First-principles data

Q: What does r2SCAN + SOC give for YTa2CrC4 [Cmcm]?
A: The anisotropy constant K is 0.022 MJ/m³ and the magnetic anisotropy energy (MAE) is 0.013 meV per magnetic atom.

Q: What does HSE06 give for orthorhombic Ag₂FeO₄ [Fddd]?
A: The largest unsigned sphere-projected magnetic moment among iron sites is 3.85 μ_B and the largest unsigned sphere-projected magnetic moment among silver sites is 0.37 μ_B.